Calculated properties

Task: estimate the HSE06 on r2SCAN geometries result for an O atom (bonded to 2 In and 1 Zn at 1.86 to 2.10 Å) in low-density a-InGaZnO₄ model with ρ = 5.53 g·cm⁻³ (sample 5, generated by quenching, no defect introduced) (remark: such values missed their lab check; a learned potential made the glass).
Answer: oxygen-17 quadrupolar coupling C_Q 4.85 MHz